{"formula": "zinc-blende TeZn", "case": "interstitial Ta (Ta_i)", "xc": "r2SCAN+rVV10", "remark": "the spin is unsure; a lower state may be missing", "m_loc(Ta), q = 0, PAW-sphere projection [Bohr magnetons]": 0.58}
{"formula": "gaseous CH3C(CH2)(CH3)CHO", "xc": "ωB97M-V//ωB97X-D3(BJ)", "remark": "not checked against measurements", "adiabatic electron affinity (anion optimises to a rearranged structure) [eV]": 1.08}
{"formula": "InGaZnO4 (amorphous)", "case": "O atom (bonded to 1 In and 2 Ga; 2.66 Å from the defect) at an O vacancy holding two H (charge +2; as one H on metal and a hydroxyl; the missing O was bonded to 1 In, 1 Ga and 1 Zn; nearest metals Zn at 1.9 Å, Ga at 2.0 Å, In at 2.5 Å, Ga at 2.7 Å and Ga at 3.1 Å)", "xc": "LAK on r2SCAN geometries", "remark": "such values missed their lab check; a learned potential made the glass", "NQCC C_Q for ¹⁷O [MHz]": 4.51}
{"formula": "gaseous IrH(CH2CHCH2)(SiHCl2)(CO)2", "xc": "ωB97X-D3(BJ)", "dipole moment [D]": 5.45}
{"formula": "gaseous 1-dimethylamino-2-propanol (Hdmap)", "case": "N atom (bonded to 3 C), molecule in vacuo", "xc": "r2SCAN on r2SCAN+rVV10 geometries", "ground-state QTAIM charge of N [e]": -1.15, "QTAIM charge of N in the presence of the core hole, including the hole's charge [e]": -1.14}
{"formula": "free pair of neutral carbon and titanium atoms", "case": "lowest electronic state found, unrestricted calculation", "xc": "scalar-relativistic MP2", "remark": "unlike r2SCAN's", "net number of unpaired electrons at 0.125 Å": 2, "net number of unpaired electrons at 0.15 Å": 2, "net number of unpaired electrons at 0.2 Å": 2, "net number of unpaired electrons at 0.25 Å": 2, "net number of unpaired electrons at 0.3 Å": 2, "net number of unpaired electrons at 0.35 Å": 2}
{"formula": "amorphous SiO2 with one OH group to six Si (modelled as Si36O75H6)", "case": "one Kr atom, at one cell's bottleneck, in a ring of 7 Si and 7 O atoms, centred 2.16 Å from the nearest atom of the undisturbed glass, closest contact Kr to O 2.75 Å", "xc": "r2SCAN+rVV10", "remark": "the glass is a bond-switching model", "jump length across the barrier [Å]": 4.5, "largest net host-atom displacement for the hop across the barrier [Å]": 0.6, "barrier height of that single hop above the higher of its two minima, at coarser numerical settings [eV]": 0.36, "single-hop migration barrier from the deeper site (coarser settings) [eV]": 1.56}
{"formula": "boron ingress at the (111) face of copper", "case": "2.0 B/nm², most stable surface site → most stable subsurface site within the top 2.15 Å", "xc": "RPBE on rescaled rev-vdW-DF2 geometries", "remark": "not checked against measurements", "overall energy barrier without zero-point correction [eV]": 0.21}
{"formula": "Mn at the coincidence interface of Cu(111) with Ti-terminated TiN(111)", "case": "one solute atom per 0.66 nm², matched at 4:3 surface cells, rotated by 30°, TiN strained by -2.4% and -2.4%", "xc": "DFT (PBEsol)", "remark": "not checked against measurements; an idealized interface, with no sites tried inside the TiN", "minimum segregation energy over all sites, relative to a substitutional site in bulk Cu (negative if bound) [eV]": -0.02}
{"formula": "bond scission of adsorbed CHCHCHCH that gives CHCHCHC* and H* on ruthenium (0001)", "xc": "RPBE//rev-vdW-DF2", "remark": "not checked against measurements", "ΔEr (each adsorbed species calculated separately) [eV]": -0.34}
{"formula": "La-doped wurtzite GaN with La on 8.33% of cation sites", "case": "single-domain (0001) epitaxial film, -3% biaxial strain, alloy modeled by one Ga44La4N48 SQS", "xc": "r2SCAN+rVV10", "remark": "this method missed its lab check", "d33,f (clamped film, out-of-plane) [pm/V]": 1.38}
{"formula": "decomposition of adsorbed CH2C to adsorbed CH2 and adsorbed atomic carbon on the Rh(211) surface", "xc": "r2SCAN+rVV10//rev-vdW-DF2", "remark": "not checked against measurements; the slab's lower magnetic state isn't used", "ΔEr (each adsorbed species calculated separately) [eV]": -0.04}
{"formula": "orthorhombic IrSi", "sg": "Pnma, No. 62", "case": "interstitial Ir (Ir_i)", "xc": "r2SCAN + transition-state theory with r2SCAN vibrations", "remark": "this method missed its lab check on diffusion in compounds; the perfect crystal would probably distort at 0 K; a lower path may exist; the crystal distorts easily, so it may depend on the cell", "log10(D_defect,c / cm² s⁻¹) at 300 °C": -19.9}
{"formula": "corundum (Al2O3)", "case": "N on the O site (NO), charge-state-specific ground-state geometry", "xc": "HSE06 hybrid DFT", "remark": "not checked against measurements", "lowest eigenvalue of the elastic dipole tensor in charge state -1, with the Fermi level at the VBM (positive for lattice expansion) [eV]": -0.5, "elastic dipole P_mid (intermediate eigenvalue, positive for outward expansion of the crystal), charge -1, EF = VBM [eV]": 7.4, "maximum principal elastic dipole, charge -1, EF − E_VBM = 0 (positive for expansion) [eV]": 9.3}
{"formula": "near-interface oxygen vacancy in a-Al2O3/a-In3GaZn2O8", "case": "with the Fermi level at the a-In3GaZn2O8 VBM and O2 molecules as reference state, 2.8 Å into a-In3GaZn2O8 from interface 2, bonds to 1 gallium, 1 indium and 1 zinc", "xc": "HSE06 hybrid DFT", "remark": "one site in one model; includes a wider rearrangement of the stack; not converged with the cell's size; a lower structure may be missing; not checked against measurements", "formation energy (q = +2) [eV]": -1.94}
{"formula": "bare cubic TaN(100), distorted", "case": "N atom (bonded to 2 C and Si, and to Ta of the surface; one of 2 alike) of intact adsorbed SiMe2(NMe2)2, coverage 0.65 per nm²", "xc": "r2SCAN ΔSCF on r2SCAN+rVV10 geometries", "remark": "its lab check passed, but had no case like this; the thin slab distorts; the surface is metastable, as it has a lower form; partly dissociated, with a bond stretched by over 18%; the slab is probably too thin, so it may be 0.4 eV off; the hole is probably overscreened in this small cell", "nitrogen 1s electron binding energy below the Fermi level after calibration against a single experimental peak [eV]": 399.37, "ΔEB(N 1s) relative to the substrate line [eV]": 0.95, "N 1s XPS shift due to final-state effects, measured from the substrate's own peak [eV]": 1.37}
{"formula": "gas-phase ion-pair formation e⁻ + RhCp(CO)(NCMe) → RhCp(NCMe)⁻ + CO⁺ + e⁻", "case": "NCMe: acetonitrile", "xc": "r2SCAN-D4//ωB97X-D3(BJ)", "remark": "not checked against measurements", "thermochemical threshold at 0 K [eV]": 15.57}
{"formula": "gaseous Zn(SMe)2⁻", "case": "doublet, anion of: bis(methanethiolato)zinc", "xc": "ωB97X-D3(BJ)", "Hirshfeld charge q(Zn) [e]": -0.01, "Hirshfeld charge on each methanethiolato ligand [e]": -0.50, "Hirshfeld spin density on Zn": 0.74, "lowest Hirshfeld spin population on one methanethiolato ligand": 0.10, "highest Hirshfeld spin population on one methanethiolato ligand": 0.16}
{"formula": "the gas-phase reaction Rh(OAc)3 + H2 → RhH(OAc)2 + AcOH", "xc": "r2SCAN-D4//PBE0-D3(BJ)", "remark": "not checked against measurements", "heat of reaction at 298 K (ΔH, negative if exothermic) [kJ mol⁻¹]": 39.2}
{"formula": "H_i in a-In-Ga-Zn-O (In:Ga:Zn = 3:2:1)", "case": "avg. over sites", "xc": "HISS + transition-state theory with r2SCAN prefactors", "remark": "a learned potential made the glass; not checked against measurements; in r2SCAN it would probably ionise first at some sites", "log10 of the hop rate (s⁻¹) for the lowest-barrier H jump between metal atoms, charge state -1, 100 °C": 2.2, "log10 of the hop rate (s⁻¹) for the lowest-barrier H jump between metal atoms, charge state -1, 250 °C": 5.2, "log10 of the hop rate (s⁻¹) for the lowest-barrier H jump between metal atoms, charge state -1, 400 °C": 7.0}
{"formula": "tetragonal AlN2Ti", "sg": "I4_1/amd, No. 141", "case": "F bound to the Ti vacancy, F next to 2 Ti and 5 N and 1 Al, one Al atom moved from its own site to a site of Ti", "xc": "r2SCAN meta-GGA", "smallest ħω of the three localized F modes in a rigid host lattice [meV]": 37, "second-lowest of the three local vibrational mode energies of F (host atoms fixed) [meV]": 53, "highest F vibrational frequency ħω in the rigid-lattice approximation [meV]": 64}
{"formula": "gas-phase dissociation SiF3(OCH2CF3)⁺ → SiF3 + OCH2CF3⁺ (rearranged)", "xc": "ωB97M-V//ωB97X-D3(BJ)", "remark": "not checked against measurements", "ΔE_diss(0 K) [eV]": 1.85}
{"formula": "zincblende BAs", "case": "copper-for-boron substitution", "xc": "DD-RSH-CAM", "remark": "this method missed its lab check on levels", "zero-phonon transition energy for electron capture by the q = 0 defect [eV]": 1.19, "Franck-Condon shift dFC for capture of an electron by a center of charge 0 [eV]": 0.15, "average phonon energy ⟨ħω⟩ for electron trapping at a defect of charge 0 [meV]": 65, "Huang–Rhys factor (lower bound) for electron capture in the 0 charge state": 2.3, "classical electron capture barrier ΔEb (initial charge 0) [eV]": 1.81, "PL peak position for radiative electron capture by the 0 charge state [eV]": 1.04}
{"formula": "CH3NCHC(CH2)OH adsorbed on Ni-terminated δ-Ni2Si(100) (axes b < a < c)", "xc": "rev-vdW-DF2", "shortest interfacial C–Ni bond, adsorbate C to surface Ni [Å]": 2.04, "shortest interfacial N–Ni bond, adsorbate N to surface Ni [Å]": 1.97, "longest C-C bond length in the adsorbate [Å]": 1.47, "adsorbate C–O bond length [Å]": 1.34, "longest C-N bond length in the adsorbate [Å]": 1.46}
{"formula": "breaking of the Si-C bond by H2O attack on Si(CH3)2(OH)-CH3 (a molecular model of low-k organosilicate) in aqueous media", "case": "3 further explicit waters, in pure water, dissociative path", "xc": "ωB97M-V/SMD//B3LYP-D4", "remark": "this method missed its lab check", "gas-phase ΔEel part of the activation Gibbs energy at 25 °C [kJ mol⁻¹]": 165.4, "implicit solvation term in ΔG‡ (25 °C) [kJ mol⁻¹]": -2.3, "ΔZPVE term in ΔG‡ (25 °C) [kJ mol⁻¹]": -3.0, "finite-temperature enthalpy correction to the Gibbs free energy barrier (without ZPVE) at 25 °C [kJ mol⁻¹]": -2.8, "entropic contribution (−TΔS‡) to the Gibbs free energy of activation at 25 °C [kJ mol⁻¹]": 48.4}
{"formula": "gas-phase dissociation GaMeI2 → GaMeI + I", "xc": "ωB97M-V//ωB97X-D3(BJ)", "remark": "not checked against measurements", "bond dissociation energy D_0 [eV]": 2.99}
{"formula": "the reactant complex of the gas-phase protolysis Al(CH3)3 + N2H4 → Al(NH2NH)(CH3)2 + CH4", "case": "singlet", "xc": "ωB97X-D3(BJ)", "relative entropy at 298 K and 1 bar (vs. separated reactants) [J/(mol K)]": -154.9, "Hirshfeld partial charge summed over the first reactant's atoms [e]": -0.30}
{"formula": "the gas-phase dissociation SnCl2(AsH3) → SnCl(AsH3) + Cl", "xc": "PBE0-D3(BJ)//ωB97X-D3(BJ)", "remark": "not checked against measurements", "bond dissociation energy D_0 [eV]": 3.94}
{"formula": "SiO2(101) (α-cristobalite, single SiOH: 4.9 nm⁻²)", "case": "Hf atom (in HHfI2O; bonded to O and 2 I, and to 2 O of the surface) of the adsorbed product of the step O-HfI3* + H2O → O-HfI2(OH)* + HI (earlier: HfI4 binds at O-H and loses I as HI), adsorption density 0.61 nm⁻²", "xc": "PBEsol ΔSCF on r2SCAN+rVV10 geometries", "remark": "not checked against measurements; the product may have lower forms; less sure for a transition metal in a compound", "Hf 4f7/2 BE shift from Hf with 4 bonded I neighbors in HfI4 vapor [eV]": -0.41}
{"formula": "amorphous Ga2O3", "case": "O atom (bonded to 3 Ga at 1.80 to 1.89 Å), defect-free, quenched sample 2", "xc": "r2SCAN meta-GGA", "remark": "such values missed their lab check; a learned potential made the glass", "NQCC C_Q for ¹⁷O [MHz]": 4.28, "EFG asymmetry parameter η": 0.47}
{"formula": "the gas-phase dissociative ionization e⁻ + CH3I → CH2I + H⁺ + 2 e⁻", "xc": "r2SCAN-D4//ωB97X-D3(BJ)", "thermochemical threshold at 0 K [eV]": 17.67}
{"formula": "anatase TiO2 with 1 La for Ti and 1 V for Ti in 8 formula units", "case": "lowest arrangement found, stress-free, space group Cm", "xc": "r2SCAN+rVV10", "remark": "not checked against measurements", "average length of the bonds to titanium [Å]": 1.933, "effective coordination number of Ti": 5.6, "average length of the bonds to lanthanum [Å]": 2.362, "effective coordination number of La": 5.8, "average length of the bonds to vanadium [Å]": 1.776, "effective coordination number of V": 4.5}